compound  symmetry  case  method  remark  result
ZnBeO2(110) surface  I-42d  7.6 Å thick film  HSE06@PBE  -  calculated E_g (direct) 4.568 eV
Se2S7  P1  -  PBE+D3(BJ)  -  mean interatomic distance between sulfur and its 2 nearest neighbouring atoms 2.138 Å
Ag2CO3(001) surface  P2_1/m  15.0 Å thick film  HSE06@PBE  -  valence band maximum below the vacuum level 7.3 eV
B4N3P(11-20) surface  P3m1  6.7 Å thick film  PBEsol  -  surface energy 0.5 J/m2
Hg3Li  P63/mmc  -  PBE  -  D(E) averaged from about 0.4 eV below to about 0.4 eV above E_F 0.280 states/eV per atom
ordered Sn0.5Ge0.5Se  Pmc2_1  -  PBE0@PBE  -  calculated band gap E_g 1.5 eV
BaNaP  P-62m  -  PBEsol  -  maximum zone-centre vibrational frequency of the computational cell 207.8 cm⁻¹
TlBaSiH(11-20) surface  P3m1  6.8 Å thick film  LDA  -  valence band maximum below the vacuum level 4.0 eV
Cd3Hg3Se2Te4  P3m1  neutral Hg vacancy (site 2 of 3), 36-atom cell, from the pure elements  SevenNet-0 (machine-learned potential)  -  formation enthalpy 1.3 eV
TiS2  P-3m1  sheet, 2-layer-thick film  LDA (VWN)  doubtful  D(E) averaged from about 0.2 eV below to about 0.2 eV above E_F 0.161 states/eV per atom
hexagonal Laves phase Os2Sc(10-10) surface  -  8.9 Å thick film  r2SCAN  -  D(E) averaged from about 0.2 eV below to about 0.2 eV above E_F 1.076 states/eV per atom
GaP  -  (110) film, about 10 Å thick  PBEsol  -  E_vac − E_CBM 4.5 eV
ordered Hf0.25Zr0.25Ti0.5Se2  P2/m  sheet, 1L  LDA  doubtful  D(E) averaged from about 0.2 eV below to about 0.2 eV above E_F 0.172 states/eV per atom
ordered Ga0.2Al0.8Sb(100) surface  Imm2  8.7 Å thick film  PBEsol  -  surface energy 0.6 J/m2
Ta3CN2(010) surface  Cm  8.9 Å thick film  PBEsol  -  work function 4.5 eV
Al3Au3Ni2(110) surface  P4mm  11.5 Å thick film  PBE  -  work function 4.5 eV